{"formula": "TiZrHfPb3O9", "sg": "P3m1", "xc": "DFT-HSE06", "remark": "doubtful: it includes the strain energy of another functional's geometry", "energy of mixing from Pb3Zr2TiO9 and Pb3Hf2TiO9 in the P3m1 structure [meV/atom]": 0.616}